{"compound": "Na3LiCl4", "space_group": "Pm-3m", "method": "rev-vdW-DF2", "remark": "doubtful: the cell and its end members may not have kept one structure", "NaCl–LiCl mixing energy (Fm-3m endmembers as reference) [meV/atom]": 24.62}